DFT (PBEsol) run on Ge₃As₄ (Fd3̄m) finished: volume per atom = 22.0 Å3/atom